DFT results

TiCl4 adsorbed on a full inhibitor layer of acetic acid (bound by AcOH + NH2* → C2H3O2* + NH3; 4.3 per nm²) on amorphous Si$_3$N$_4$ film surface with NH$_2$ and NH site densities of 4.3 and 4.3 nm⁻², respectively (1.16 nm² surface unit cell) was studied in transition-state theory on r2SCAN+rVV10 (remark: not checked against measurements; one patch of a glass that a learned potential made; the slab has a lower form; with estimated vibrations), where its Arrhenius activation energy of molecular desorption (250 °C) equals 1.11 eV, its log10 of the prefactor of molecular desorption in s⁻¹ (250 °C) equals 17.6, its log10 of the rate constant of molecular desorption in s⁻¹ (150 °C) equals 4.4, its log10 of the rate constant of molecular desorption in s⁻¹ (250 °C) equals 6.9 and its log10 of the rate constant of molecular desorption in s⁻¹ (350 °C) equals 8.6.

GaN:Ca,Si (4.17 and 4.17 cat%, respectively), layered hexagonal structure with the layers fixed flat (no applied stress, one SQS realization with cell contents Ga$_{44}$Ca$_2$Si$_2$N$_{48}$) was studied in r²SCAN (remark: not checked against measurements), where its energy relative to the wurtzite phase equals 478.8 meV per formula unit.

Within HSE06 ΔSCF on r2SCAN+rVV10 geometries, a Cl atom (bonded to B, and to Hf of the surface; one of 2 alike) of intact adsorbed BCl3 on hydroxylated monoclinic HfO$_2$(-111) surface (2.3 terminal OH/nm², 2.3 bridging OH/nm²) (coverage 0.76 × 10¹⁴ cm⁻²) (remark: its lab check passed, but had no case like this; a bond of the surface opens) is found to have a core-level Cl 2p3/2 binding energy (from the vacuum level of the adsorbate-free surface, calibrated to one measured line) of 204.13 eV.

Within r²SCAN, N on O's site next to Nb on Sn's site in rutile SnO2 (P42/mnm) (charge 0) is found to have a Bader charge of O (mean over 2 atoms 3.2 Å from the defect's centre) of -1.28 e, a Bader charge of O (mean over 2 atoms 3.8 Å from the defect's centre) of -1.29 e, a Bader charge of Sn (one atom 4.1 Å from the defect's centre) of 2.57 e and a Bader charge of Sn (one atom 4.7 Å from the defect's centre) of 2.57 e.

near-interfacial V_O in an amorphous HfO$_2$/In$_2$O$_3$ bilayer, both layers amorphous (0.6 Å into the amorphous In2O3 from interface 1, total charge +1, reaction: H in the O vacancy → the vacancy + H on a nearby anion) was studied in HISS + transition-state theory with a kT/h prefactor (remark: one path at one site in one model; an end point may not be fully relaxed; not checked against measurements), where its log10 of the zero-point-corrected forward rate per second (at 125 °C) equals -3.9 and its log10 of the zero-point-corrected forward rate per second (at 400 °C) equals 3.2.

the gas-phase reaction AlH2(N(CH3)2) → AlH3 + CH3NCH2 was studied in ωB97M-V//PBE0-D3(BJ) (remark: this method missed its lab check), where its reaction enthalpy at 298 K equals 191.4 kJ/mol.

The point defect Sb$_{W}$ in tungstenite (tungsten disulphide) (No. 194) was studied in HSE06 (remark: a charge may not be stable; this method missed its lab check), where its lowest stable charge equals -2 e.

The reaction SiH4(g) → SiH3* + H* (dissociative adsorption; SiH3 goes to the P atom and H to the Ga atom) at the two atoms of one dimer (bare Ga and bare P) on clean GaP(001)-2×4 with mixed dimers (2.36 nm² cell) was studied in r2SCAN+rVV10 (remark: not checked against measurements), where its adsorption energy before reaction (negative if bound) equals -0.25 eV and its reaction energy (from the separated reactants to the product) equals -0.91 eV.

Within r2SCAN+rVV10, the reaction Hf(NMe2)4 → Hf(NMe2)3* + NMe2* (dissociative adsorption) on bare Pt(111) surface (surface cell area 1.07 nm²) (remark: its electronic state is in doubt) is found to have a zero-point correction to the adsorption energy before reaction of 0.00 eV and a zero-point correction to the reaction energy (from the separated reactants to the product) of -0.01 eV.

the gas-phase dissociative electron attachment e⁻ + GaMe2(SiH3) → GaMe2 + SiH3⁻ was studied in ωB97M-V//ωB97X-D3(BJ) (remark: not checked against measurements), where its thermochemical threshold energy at 0 K equals 1.52 eV.

gaseous Al(vinyl)3 (name: trivinylaluminium) was studied in ωB97M-V//ωB97X-D3(BJ), where its change in the cation's energy on relaxing from the neutral's geometry equals -0.90 eV.

A C atom (in C2H5Cl2HfO2; bonded to 2 H, O and C; one of 2 alike) of the adsorbed product of the step O-HfCl3* + glycol → O-HfCl2(OCH2CH2OH)* + HCl (earlier: HfCl4 binds at O-H and loses Cl as HCl) on α-cristobalite SiO$_2$(101) with 4.9 Q³ silanols/nm² (coverage 0.61 × 10¹⁴ cm⁻²) was studied in r2SCAN+rVV10 (remark: the product may have lower forms), where its shortest bond length C-H equals 1.09 Å, its longest bond length C-H equals 1.10 Å, its bond length C-O equals 1.41 Å, its bond length C-C equals 1.51 Å and its height above the adsorbate-free surface's top heavy atom equals 1.7 Å.

wurtzite AlN containing 8.33 at.% neodymium relative to total cations (no applied stress, one SQS realization with cell contents Al$_{44}$Nd$_4$N$_{48}$) was studied in LDA (remark: the same calculation in r2SCAN+rVV10 missed its lab check), where its electromechanical coupling kt² equals 8.2 %.

An O atom (bonded to C and Hf; accepting an H bond from O; one of 4 alike) of intact adsorbed Hf(OMe)4 on 4H-SiC(0001), with one OH on each top Si atom (coverage 1.02 per nm²) was studied in HSE06 ΔSCF on r2SCAN+rVV10 geometries (remark: its lab check passed, but had no case like this; an idealized termination), where its core-level O 1s binding energy (from the vacuum level of the adsorbate-free surface, calibrated to one measured line) equals 535.56 eV.

a free-standing (110) film of 8 cation layers cut from monoclinic (P21/c) ZrO2 (with 1 HF taken up on each face per 39 Å² cell) was studied in r2SCAN+rVV10 (remark: not checked against measurements), where its effective coordination number in cation layer 1 (counted from the surface, mean of both faces) equals 5.8, its effective coordination number in cation layer 2 (counted from the surface, mean of both faces) equals 6.8, its effective coordination number in cation layer 3 (counted from the surface, mean of both faces) equals 6.7 and its effective coordination number in cation layer 4 (counted from the surface, mean of both faces) equals 6.7.

Within HSE06, rubidium graphite (RbC$_8$) (No. 70) (r2SCAN-relaxed structure, a < b < c) is found to have a product ρλ of resistivity and mean free path (constant mean free path, along a) of 15.9 ×10⁻¹⁶ Ω m², a product ρλ of resistivity and mean free path (constant mean free path, along b) of 15.7 ×10⁻¹⁶ Ω m², a product ρλ of resistivity and mean free path (constant mean free path, along c) of 178 ×10⁻¹⁶ Ω m² and a product ρλ of resistivity and mean free path (constant mean free path, from the conductivity's mean over directions) of 22.7 ×10⁻¹⁶ Ω m².

the reaction acac* + NH3* → Hacac* + NH2* on Rh(211) (Hacac: acetylacetone (enol), acac: acetylacetonate) was studied in rev-vdW-DF2 (remark: this method missed its lab check; a lower minimum lies just before the saddle), where its activation barrier from the separately adsorbed reactants equals 0.98 eV.

Within r²SCAN, N on O's site in amorphous InGaZnO4 of low density (5.53 g/cm³) (at an O site originally bonded to Zn at 2.07 Å, In at 2.09 Å, In at 2.15 Å, Zn at 2.17 Å) (remark: a learned potential made the glass; not checked against measurements, and a related check on crystals missed; the RPA puts such levels lower in energy; one site in one model) is found to have a transition level below conduction band (+1/-1) of 0.65 eV.

Within HSE06, the point defect B$_{O}$ in zircon-type hafnium orthosilicate (remark: a charge may not be stable; the host's gap may be too narrow) is found to have a transition level above valence band (+3/+2) of 3.75 eV, a transition level below conduction band (+3/+2) of 3.47 eV, a transition level above valence band (+2/+1) of 3.84 eV and a transition level below conduction band (+2/+1) of 3.37 eV.

Within PBEsol on rescaled r2SCAN geometries, interstitial H in IrSi (Pnma) (under 1 bar of H2, if no compound forms) (remark: not checked against measurements) is found to have a log10 of the solubility in H atoms per host atom (100 °C) of -8.7, a log10 of the solubility in H atoms per host atom (400 °C) of -6.2 and a log10 of the solubility in H atoms per host atom (800 °C) of -5.0.

Within ωB97M-V/SMD//B3LYP-D4, the aqueous cleavage of the Si-N bond of Si(NH2)2F-NHSiH3 (a cluster model of silicon nitride) by acetic acid (with 3 extra explicit water molecules and 1 M etchant, via an associative route) (remark: this method missed its lab check; the change with temperature is unreliable; probably overstates the barrier, as another protonated group would leave first; ωB97M-V's Si-N barriers are far below those from measured etch rates) is found to have a Gibbs energy barrier at 80 °C (largest rise from the reactants or any minimum reached first) of 45.6 kJ/mol and a log10 of the Eyring rate per bond in s⁻¹ (80 °C, 1 mol/L of etchant) of 6.1.

Within PBE0-D3(BJ)/SMD//B3LYP-D4, the aqueous cleavage of the Si-O bond of Si(OSiH3)F2-OSiH3 (a cluster model of SiO2) by H3PO4 with H3O⁺ (3 further explicit waters, etchant at 1 mol/L, its parts already together, associative path) (remark: this method missed its lab check) is found to have a Gibbs energy of the reactant complex relative to the separated reactants (25 °C) of 25.1 kJ/mol, a Gibbs energy of the first intermediate relative to the separated reactants (adduct, 25 °C) of 54.4 kJ/mol, a Gibbs energy of the second intermediate relative to the separated reactants (adduct, 25 °C) of 46.2 kJ/mol, a Gibbs energy of the third intermediate relative to the separated reactants (adduct, 25 °C) of 58.8 kJ/mol, a Gibbs energy of the third transition state relative to the separated reactants (Si-O breaks, 25 °C) of 63.3 kJ/mol and a Gibbs energy of the product complex relative to the separated reactants (25 °C) of 37.7 kJ/mol.

The etch step *OH + *OH → *O + H2O(g) (H2O forming from OH and a neighbouring OH; once the site has reacted with 2 HCl) on bare (10-10) face of hexagonal wurtzite ZnO (surface unit cell of 1.34 nm²) was studied in transition-state theory on rev-vdW-DF2//r2SCAN+rVV10 (remark: not checked against measurements; the initial surface may have a lower form; the products lie above the transition state), where its log10 of the rate constant of crossing the barrier in s⁻¹ (25 °C) equals -14.8, its log10 of the rate constant of crossing the barrier in s⁻¹ (250 °C) equals -2.7 and its log10 of the rate constant of crossing the barrier in s⁻¹ (600 °C) equals 3.7.

Within rev-vdW-DF2, N$_2$ adsorbed on the Si-terminated (10-11) surface of hexagonal MoSi$_2$ (remark: the surface itself rearranges) is found to have a zero-point energy change on adsorption of 0.06 eV, a net Bader charge on the adsorbate of -0.72 e, a work function change on adsorption (one adsorbate per 1.07 nm²) of -0.14 eV and a highest harmonic wavenumber of the adsorbate of 1777 cm-1.